Simulation summary

Within vdW-DF-C09, In2Ga2SSe3 in Pm (under biaxial strain of -3.6% in the (001) plane, other dimensions fixed) is found to have an electron effective mass m* of 0.18 m_0.
CO2 in Pbcn (at 4.5 GPa) was studied in LDA, where its electron effective mass m* equals 1.54 m_0.
Within LDA, K3AsP2 in C2/c is found to have an electron effective mass m* of 2.02 m_0.
Within r2SCAN, Mg3Zn3S4Se2 in P3m1 (uniaxial [1-100] strain of +2%) is found to have an electron effective mass m* of 0.21 m_0.
Within PBEsol, MgCd3Te4 in I-42m ((110) in-plane biaxial strain of -0.75%) is found to have an electron effective mass m* of 0.09 m_0.
Within mTASK, Pb4CdSe2Te3 in I4mm is found to have an electron effective mass m* of 0.18 m_0.
Within rev-vdW-DF2, alpha-As2Te3 in C2/m (uniaxial [001] strain of +3%) (remark: doubtful: the gap is so narrow that the bands may be inverted) is found to have an electron effective mass m* of 0.17 m_0. Experiment gives unstrained As2Te3 (C2/m) an electron mass of 0.36 m_e (300 K).
Within PBEsol, LaBi2O4Cl in P4/mmm ((001) in-plane biaxial strain of +0.5%) is found to have an electron effective mass m* of 0.27 m_0.
Within r2SCAN, Cs4RuO4 in C2/m is found to have an electron effective mass m* of 3.66 m_0.
KGaSiS4 in I-4 was studied in PBEsol (remark: doubtful), where its electron effective mass m* equals 1.37 m_0.
Cd2STe in I-42d was studied in GLLB-SC, where its electron effective mass m* equals 0.11 m_0.
Mn3WO6 in R-3 (uniaxial [11-20] strain of -1%) was studied in r2SCAN (remark: not the ground state; doubtful), where its electron effective mass m* equals 1.83 m_0.
Within PBEsol, rocksaline MgWN2 (under biaxial strain of +2% in the (0001) plane, other dimensions fixed) (remark: doubtful: two programs disagree under PBEsol) is found to have an electron effective mass m* of 0.44 m_0.
Cs4RbAuO2S in P4/mmm was studied in rSCAN, where its electron effective mass m* equals 0.89 m_0.
TeO2 in C2/c was studied in r²SCAN+D3(BJ), where its electron effective mass m* equals 0.50 m_0.
An isolated sheet of Ga2SeS was studied in LDA+SOC, where its electron effective mass m* equals 0.18 m_0.
Within WC, MgCu2HfTe4 in I-42m (remark: doubtful) is found to have an electron effective mass m* of 0.54 m_0.
Within optB88-vdW, CaBaTi2O6 in P4mm (remark: doubtful) is found to have an electron effective mass m* of 0.61 m_0.
tetragonal SiS2 in I-42d (at 6 GPa) was studied in rSCAN, where its electron effective mass m* equals 0.40 m_0.
GaAl4As4Sb in I-4m2 was studied in PBEsol, where its electron effective mass m* equals 0.11 m_0.
Within PBEsol, RbKSc2S4 in P-6m2 is found to have an electron effective mass m* of 0.66 m_0.
Within r2SCAN, In7Te10 in R32 (at p = 4.5 GPa) is found to have an electron effective mass m* of 0.37 m_0.
AuGaSe2 in Ibam was studied in rev-vdW-DF2, where its electron effective mass m* equals 0.09 m_0.
Within PBEsol, Cs2Rb2KCuSb2 in R-3m ((10-10) in-plane biaxial strain of +2%) is found to have an electron effective mass m* of 0.18 m_0.
Within PBEsol, SrBi2TiO6 in R3 is found to have an electron effective mass m* of 1.66 m_0.
Within PBEsol, C10H34N4Na2O22P4 in P-1 (remark: doubtful) is found to have an electron effective mass m* of 5.21 m_0.
CuAgB2S4 in I-4 was studied in r2SCAN, where its electron effective mass m* equals 0.52 m_0.
Within r²SCAN+D3(BJ), As2S2Se in R3m (lattice parameters set to Sb2S2Se values) is found to have an electron effective mass m* of 0.19 m_0.
Zn2Ga3AlO8 in R-3m (+3.6% shear strain between [1-100] and [0001]) was studied in PBEsol, where its electron effective mass m* equals 0.26 m_0.
Within r2SCAN, NaCuIn2Se2Te2 in C2 is found to have an electron effective mass m* of 0.11 m_0.
Within optB88-vdW, Al2GeSe in I-42d is found to have an electron effective mass m* of 0.10 m_0.
Within PBEsol, MgPb3S4 in C2/m is found to have an electron effective mass m* of 0.24 m_0.